Simulation summary

TiCuAl in Amm2, Ag-on-Cu substitution (site 2 of 3), sublattice concentration 1/12; optPBE-vdW (remark: doubtful: it includes the strain energy of another functional's geometry); substitution energy: 0.7 eV
La4RhIn in C2/c, Al-on-In substitution, sublattice concentration 1/4; DFT (PBEsol); substitution energy: 0.4 eV
Sc3Rh2In3 in P-62m, Ir substituting for Rh, 1 in 6; rev-vdW-DF2 (remark: doubtful: it includes the strain energy of another functional's geometry); substitution energy: 0.0 eV
YScCS in R3m, Zr-on-Y substitution, sublattice concentration 1/13; r2SCAN meta-GGA; substitution energy: -0.4 eV
Sc3GaO in P63/mmc, Sn substituting for Ga, 1 in 6; HSE06 hybrid DFT; substitution energy: -0.3 eV
Y3RhPd2Sn3 in P31m, Cd-on-Sn substitution, sublattice concentration 1/9; r²SCAN+SOC (remark: doubtful: it includes the strain energy of another functional's geometry); substitution energy: 0.9 eV
WMoS2Te2 in R3m, Br substituting for S (next to 3 Mo), 1 in 8; DFT (PBEsol) (remark: doubtful: it includes the strain energy of another functional's geometry); substitution energy: 1.0 eV
D022 niobium trialuminide, Bi-on-Nb substitution, sublattice concentration 1/9; r2SCAN meta-GGA; substitution energy: 6.2 eV
InGa2TeSe2 in P1, Br substituting for Se (site 4 of 4), 1 in 12; r²SCAN+D3(BJ); substitution energy: 1.0 eV
TiTaRuCo in Pmmm, Fe-on-Co substitution, sublattice concentration 1/8; SevenNet-0 (machine-learned potential); substitution energy: -0.3 eV
Pb5CdSe3Te3 in Pmm2, Al-on-Pb substitution (site 3 of 5), sublattice concentration 1/10; DFT (PBEsol); substitution energy: 0.2 eV
sodium azide (NaN3) in R-3m, O-on-N substitution (4-fold site), sublattice concentration 1/39; SevenNet-0 (machine-learned potential) (remark: doubtful: the cell's symmetry or starting geometry may have kept it from a lower structure); substitution energy: -1.1 eV
NaPt3O4 in Pm-3n, Pd-on-Pt substitution, sublattice concentration 1/12; BEEF-vdW; substitution energy: -0.1 eV
Y6MnAs2 in P31m, P-on-As substitution, sublattice concentration 1/6; MACE-MPA-0 (machine-learned potential); substitution energy: 0.0 eV
TiAu2 in I4/mmm, Si-on-Au substitution, sublattice concentration 1/18; SevenNet-0 (machine-learned potential); substitution energy: 0.3 eV
dithallium tritelluride (Tl2Te3) in C2/m, Se-on-Te substitution (4-fold site), sublattice concentration 1/18; DFT (PBEsol) (remark: doubtful); substitution energy: 0.1 eV
Nb15Rh in Pm-3m, Ta-on-Nb substitution (site 4 of 4), sublattice concentration 1/30; PET-MAD-S 1.6 (machine-learned potential); substitution energy: 0.0 eV
RuIrCu2Al8 in P422, Ag substituting for Cu (next to 8 Al and 2 Ru), 1 in 8; MS1 (remark: doubtful: it includes the strain energy of another functional's geometry); substitution energy: 0.8 eV
La4Zn3Si5 in P-6m2, Ga-on-Zn substitution (site 1 of 2), sublattice concentration 1/9; optB88-vdW (remark: doubtful: it includes the strain energy of another functional's geometry); substitution energy: -0.3 eV
SnSi5C6 in P-4m2, Bi substituting for Sn, 1 in 4; BLYP (remark: doubtful: it includes the strain energy of another functional's geometry); substitution energy: 3.3 eV
layered hexagonal MgMoN2, Sn-on-Mg substitution, sublattice concentration 1/8; r2SCAN meta-GGA; substitution energy: 6.2 eV
Zn3Mo2O9 in P2_1/m, Ge-on-Mo substitution (site 2 of 2), sublattice concentration 1/4; r2SCAN meta-GGA; substitution energy: 6.0 eV
B6As5Sb in Pm, Si-on-B substitution (site 6 of 6), sublattice concentration 1/24; r2SCAN meta-GGA (remark: doubtful); substitution energy: 1.9 eV
MoPd7 in Fmmm, Cu-on-Pd substitution (next to 2 Mo and 10 Pd), sublattice concentration 1/28; HSE06 hybrid DFT (remark: doubtful: it includes the strain energy of another functional's geometry); substitution energy: 0.2 eV